DFT results

hexagonal lithium peroxide was studied in r2SCAN meta-GGA, where its static dielectric constant equals 9. Within DFT (PBEsol), Mg$_2$CaS$_3$ (space group P-3m1, #164) is found to have a static dielectric constant of 14. Within DFT (PBEsol), CdZnC$_2$N$_4$ (space group R-3m, #166) (1 + 1 superlattice) is found to have a static dielectric constant of 16. Within DFT (PBEsol), Tl$_2$RbKO$_2$ (space group Cm, #8) (-2.4% biaxial strain in the (010) plane, other dimensions held) is found to have a static dielectric constant of 10.